Ca3BiI3 in P63/mmc, No. 194 was studied in r2SCAN+rVV10, where its crystallographic density D_x equals 4.41 g/cm³ and its E_coh equals 3.37 eV atom⁻¹.
The (0 1 2) face of NiPt2 in Pnma, No. 62 was studied in r2SCAN, where its WF equals 5.17 eV.
Within r2SCAN+rVV10, Li2AuGeTe4 in I-42m, No. 121 is found to have an incompressibility of 32 GPa.
Within the study of a defect in DD-RSH-CAM (with r2SCAN's lattice and size correction), O vacancy in LuOF in R-3m is found to have an anion-vacancy donor transition level below E_C calculated with DD-RSH-CAM of 2.74 eV, an acceptor charge transition level (CTL) of the defect above E_V in DD-RSH-CAM of 7.51 eV and a deepest defect level from the nearest band edge (DD-RSH-CAM) of 2.80 eV.